{"formula": "tetragonal V3MnAl2", "sg": "P4mm, No. 99", "xc": "r2SCAN", "avg. Bader charge (V) [e]": 0.17, "avg. Bader charge (Mn) [e]": -0.62, "avg. Bader charge (Al) [e]": 0.06}
{"formula": "tetragonal PdCu2Au", "sg": "I4/mmm, No. 139", "xc": "r2SCAN", "average Bader volume per Pd atom [Å^3]": 15.6, "average Bader volume per Cu atom [Å^3]": 10.9, "average Bader volume per Au atom [Å^3]": 17.9}
{"formula": "C13H12Cl2O6Zn", "sg": "P-1", "xc": "r2SCAN+rVV10", "occupation n_2p per O atom": 4.5, "VBM-referenced center of mass of the occupied O 2p partial DOS [eV]": -4.66, "occupation n_3p per Cl atom": 5.1, "VBM-referenced center of mass of the occupied Cl 3p partial DOS [eV]": -3.66}
{"formula": "trigonal SrGaAtO6", "sg": "P-31c, No. 163", "xc": "r2SCAN", "avg. Bader charge (Sr) [e]": 1.72, "avg. Bader charge (Ga) [e]": 2.01, "avg. Bader charge (At) [e]": 3.31, "avg. Bader charge (O) [e]": -1.17}